Simulation summary

compound; symmetry; theory; bulk modulus K [GPa]
Nb4Cu8AlGa3; I4/mmm; PET-OMAD-S (machine-learned potential); 142